| formula | space group | case | observed | method | remark | specific surface energy [J/m2] |
|---|---|---|---|---|---|---|
| HgZnF4(100) | Cmmm | slab thickness = 3.5 Å | - | DFT-LDA | - | 0.56 |
| CrNb2CN2(010) | Imm2 | slab thickness = 4.3 Å | - | r2SCAN meta-GGA | - | 1.32 |
| tantalum digermanide(0001) | P6222 | slab thickness = 4.5 Å | - | DFT (PBE) | doubtful: it includes the strain energy of another functional's geometry | 1.56 |
| B2 NiAl | Pm-3m | (110) surface, 6.1 Å film | - | DFT (PBE) | doubtful: it includes the strain energy of another functional's geometry | 1.54 |
| TiWN2(11-20) | P-6m2 | slab thickness = 7.1 Å | - | DFT (PBE) | doubtful: it includes the strain energy of another functional's geometry | 2.88 |
| ScB2N3(100) | C2/m | slab thickness = 10.6 Å | - | DFT-LDA | doubtful: it includes the strain energy of another functional's geometry | 0.52 |
| Mo2Cr(110) | I4/mmm | slab thickness = 4.3 Å | - | DFT (PBE) | doubtful | 2.67 |
| SnGeSb2Te5(010) | Cm | slab thickness = 12.2 Å | - | DFT (PBEsol) | - | 0.23 |
| PdNiGe2(100) | Pmn21 | slab thickness = 7.0 Å | - | DFT (PBE) | doubtful: it includes the strain energy of another functional's geometry | 1.22 |
| RhAuPb4(100) | I422 | slab thickness = 10.4 Å | - | DFT (PBE) | doubtful: it includes the strain energy of another functional's geometry | 0.44 |
| orthorhombic PtSi | Pnma | (100) surface, 8.5 Å film | - | RPBE | doubtful: it includes the strain energy of another functional's geometry | 1.43 |
| MgO | Fm-3m | (110) surface, 6.0 Å film | MgO (Fm-3m): mean surface energy = 1 J/m² (298 K, in vacuum) | SevenNet-0 (machine-learned potential) | - | 2.14 |
| TiTaAlC | P63mc | (11-20) surface, 6.1 Å film | - | PET-MAD-S 1.6 (machine-learned potential) | - | 2.81 |
| InGaAsBi | R3m | (11-20) surface, 8.8 Å film | - | DFT (PBEsol) | - | 0.44 |
| CuAl4(001) | C2/m | slab thickness = 11.9 Å | - | EAM (force field) | - | 0.97 |
| rocksalt niobium(IV) carbide(110) | Fm-3m | slab thickness = 6.3 Å | NbC (Fm-3m): mean surface energy = 2.35 J/m² | r2SCAN meta-GGA | - | 3.21 |
| TiTaRu2(110) | P4/mmm | slab thickness = 4.3 Å | - | DFT (PBE) | doubtful: it includes the strain energy of another functional's geometry | 2.18 |
| hafnium titanate(001) | P2/c | slab thickness = 10.2 Å | - | DFT (PBEsol) | doubtful: it includes the strain energy of another functional's geometry | 1.29 |
| SnGeTe2(010) | Cm | slab thickness = 6.4 Å | - | DFT (PBEsol) | - | 0.43 |
| rammelsbergite (nickel diarsenide) | - | (001) facet, slab thickness = 3.6 Å | - | PET-OMat-S (machine-learned potential) | - | 0.85 |
| rocksalt lithium chloride(001) | - | slab thickness = 5.1 Å | - | DFT (PBEsol) | - | 0.16 |
| silver diphosphide(001) | P21/c | slab thickness = 7.1 Å | - | MACE-MPA-0+D3(BJ) (machine-learned potential) | - | 1.16 |
| vacancy-ordered double perovskite cesium hexachlorostannate(IV) | - | (111) facet, slab thickness = 18.6 Å | - | r2SCAN meta-GGA | - | 0.08 |
| Mn3Pt(0001) | P63/mmc | slab thickness = 4.0 Å | - | DFT (PBEsol) | doubtful | 2.83 |
| brookite (titanium(IV) oxide) | - | (010) facet, slab thickness = 9.3 Å | TiO2 (brookite, Pbca): mean surface energy = 1 J/m² (calorimetry) | PET-OMat-S+D3(BJ) (machine-learned potential) | - | 1.23 |
| In2GaSb3(11-20) | P3m1 | slab thickness = 9.0 Å | - | DFT (PBEsol) | - | 0.44 |
| Mg2ZnO3 | P21/m | (100) surface, 10.2 Å film | - | DFT-LDA | - | 3.00 |
| NaAlO2 | Pna21 | (010) surface, 3.5 Å film | - | SCAN | doubtful: it includes the strain energy of another functional's geometry | 1.55 |
| beta-platinous iodide(010) | P21/c | slab thickness = 12.8 Å | - | optB88-vdW | - | 0.52 |
| rock-salt InN | Fm-3m | (001) surface, 9.3 Å film | - | DFT (PBEsol) | - | 0.93 |
| Ga2AlPAs2(010) | Cm | slab thickness = 7.9 Å | - | SevenNet-l3i5 (machine-learned potential) | - | 0.66 |
| titanium monosilicide(010) | Cmmm | slab thickness = 10.5 Å | - | SevenNet-l3i5 (machine-learned potential) | - | 1.24 |